First-principles data

DD-RSH-CAM gives the Sn(Al) defect in cubic aluminium phosphide a d_min(Sn–P), q = +1 of 2.49 Å and a displacement of Sn from the lattice site in charge state +1 of 0.03 Å.
HSE06 ΔSCF on r2SCAN geometries predicts that an In atom (with a share of the trapped electrons; neighbours O at 2.10, 2.18, 2.19 and 2.25 Å; nearest metal In at 2.83 Å; 3.87 Å from the defect) at interstitial H (charge -1; as a hydroxyl; nearest metals In at 2.6 Å, In at 2.7 Å, In at 2.8 Å, In at 2.8 Å and In at 3.1 Å) in a-In2O3 (remark: not checked against measurements; a learned potential made the glass; it may ionize in a larger cell; metals trap two of the electrons, and in HSE06 such forms are almost never as stable as charge +1; includes a lasting rearrangement of the glass; without the cell's charged background, about 0.2 eV higher per unit of positive charge) has a ΔBE(In 3d) relative to the In mean in the defect-free film of -0.35 eV.
B3LYP-D4/C-PCM predicts that the first intermediate in the aqueous cleavage of the Ge-O bond of Ge(OH)3-OGe(OH)3 (a cluster model of GeO2) by H2SO4 (3 further explicit waters, etchant at 1 mol/L, its parts already together, associative path; at this point: adduct) has a d(Ge–O) for the bond to the leaving group of 1.775 Å.
PBE0-D3(BJ) on r2SCAN+rVV10 geometries predicts that the reaction Si-O + H2O → Si-OH + H-O of one molecule with one Si-O bond in amorphous Si-O-C network in which 9% of the atoms are C and none are H (model stoichiometry Si42C10O64) (single 1.67 Å bond picked for low TS energy, attacked Si 4-fold coordinated by O, leaving O 2-fold coordinated by Si, bond angle at that O 133°) (remark: not checked against measurements; the glass is a bond-switching model; other bonds change too) has a reactant complex energy with respect to the isolated molecule and the empty glass of -0.75 eV.
ωB97M-V//ωB97X-D3(BJ) predicts that gaseous dmae (name: 2-dimethylaminoethoxyl radical) has an EA (adiabatic) of 1.74 eV.
binary-encounter-Bethe (BEB) theory on Hartree-Fock orbitals with an ωB97M-V threshold predicts that gaseous SiMeBr3 (name: tribromo(methyl)silane) (remark: not checked against measurements) has a maximum total EI cross section of 16.8 Å² and an electron energy at the peak of the ionisation cross section of 65 eV.
DFT (LDA) predicts that polar orthorhombic (Pca21) ZrO2 with Sr on 6.25% of the cation sites and compensating vacancies on 3.12% of the O sites, with the dopants filling adjacent cation planes in turn, normal to the polar phase's c axis (stress-free, Zr30Sr2O62 cell, uniform polarization reversal with oxygen crossing the cation planes, through Pbcm) (remark: not checked against measurements) has a switching barrier Eb of 132.0 meV per formula unit, an energy of the polarization-reversed state with respect to the starting state, for a fixed dopant arrangement of -0.1 meV per formula unit and a ferroelectric polarization Ps along c, half of the total reversal 2P_s of 61.5 μC/cm².
ωB97X-D3(BJ) gives the gas-phase reaction HN(CH3)2 + cyclo[OSiH2OSiH2] → CH3N(CH3)SiH2OSiH2OH (second reactant: a molecular model of a siloxane ring of two Si; surface modeled: silica) a molar activation entropy from infinitely separated reactants along the singlet reaction path at 1 bar and 298 K of -162.7 J/(mol K) and a ZPE correction to the singlet barrier height measured from the isolated reactants of 6.1 kJ/mol.
r2SCAN with spin–orbit coupling + Boltzmann transport with a constant mean free path predicts that CaHg2 in P6/mmm (DFT-r2SCAN optimised crystal structure) (remark: the same calculation in r2SCAN missed its lab check) has an apparent Hall density at T = 295 K based on the magnitude of the average RH of 1.78 ×10²² cm⁻³ and a Hall-effect mobility at 295 K per nm of carrier mean free path of 2.05 cm²/(V s).
r2SCAN molecular dynamics gives the recoil ejection of F from the surface of Si(100)-(2×1), with one Cl on each dimer atom, then modified (Cl replaced by F: 3.4 per nm²) (kick along the outward normal to the F atom, which has 1 F-Si bond to the surface and lies 0.42 Å below the highest atom, 1.18 nm² cell at 0 K) (remark: this method missed its lab check on differences between elements' cohesive energies) a recoil energy at the ejection threshold of 6.74 eV and a ratio of the recoil energy threshold to the removal energy with atoms held fixed of 1.17.
DFT (r2SCAN) gives a Zn atom (bonded to 5 O; 2.93 Å from the defect) at an O vacancy (charge 0; the missing O was bonded to 1 In and 2 Ga; nearest metals Ga at 1.6 Å, Ga at 1.8 Å, In at 2.3 Å, Zn at 2.9 Å and Zn at 3.0 Å) in a-InGaZnO4 (remark: not checked against measurements; a learned potential made the glass; with the core hole its sign may differ) an initial-state zinc 1s core-electron binding energy minus its mean value in the film without defects of -0.12 eV and an initial-state chemical shift of the Zn 1s XPS binding energy from the same atom's defect-free value of 0.04 eV.
HSE06 (partly with r2SCAN force constants) + T-matrix and Boltzmann transport predicts that the Mg(Zn) defect in wurtzite zinc(II) oxide in P6_3mc (neutral defects at 1e20 cm⁻³) (remark: the same calculation in r2SCAN missed its lab check; the longest shear waves are probably too slow) has a mean phonon relaxation rate due to defect scattering at 0.5 THz of 0.0054 ns⁻¹ and a mean phonon relaxation rate due to defect scattering at 1 THz of 0.076 ns⁻¹.